Calculated properties

compound; case; functional; remark; ¹⁷O quadrupolar coupling constant C_Q [MHz]
amorphous InGaZnO4 (cooled at 3 K/ps); O atom (bonded to 1 In, 1 Ga and 1 Zn at 1.87 to 2.04 Å), defect-free, quenched sample 2; r²SCAN with semicore states; "such values missed their lab check; a learned potential made the glass"; 5.73